DFT results

At the MACE-MPA-0 (machine-learned potential) level, MnSnNSb [P3m1] shows a lowest zone-center optical phonon frequency (negative if imaginary) of 51.23 1/cm.
According to DFT-PBEsol, CuIn4 [C2/m] (at 6 GPa) has an a of 5.743 Å, a lattice parameter b of 3.105 Å, a unit-cell parameter c of 11.76 Å, a mass density of 8.515 g/cm3, an average nearest-neighbor distance of 2.801 Å and a d_min(Cu–first shell) of 2.649 Å.